DFT results

- Sn6Si3Ge in Cm: GFN1-xTB (tight binding) alloy formation enthalpy from the Imm2 parent compounds Sn3Si2 and Sn3Ge2 -47.85 meV atom⁻¹